* MoIr3Mn2 in C2/m: PBEsol (remark: not the ground state) K0 240 GPa